{"formula": "Y10IrAl3", "sg": "P63/mmc, No. 194", "xc": "r2SCAN meta-GGA", "4d-projected local density of states at the Fermi level per eV per yttrium atom": 0.94, "5d-projected local density of states at the Fermi level per eV per iridium atom": 0.13, "3p-projected local density of states at the Fermi level per eV per aluminum atom": 0.47}
{"formula": "TiRhIr4", "sg": "Cmmm, No. 65", "xc": "r2SCAN meta-GGA", "λ_dip (reflectance) [nm]": 520, "dip reflectivity R_dip [%]": 66}
{"formula": "Cm2SnI2", "sg": "P-3m1, No. 164", "xc": "r2SCAN+rVV10", "magnitude of the Cm spin magnetic moment with spin-orbit coupling [μ_B]": 6.73}
{"formula": "Hf2Ge", "sg": "P-62m, No. 189", "xc": "r2SCAN meta-GGA", "5d-projected local density of states at the Fermi level per eV per hafnium atom": 0.44, "4s-projected local density of states at the Fermi level per eV per germanium atom": 0.008, "4p-projected local density of states at the Fermi level per eV per germanium atom": 0.081}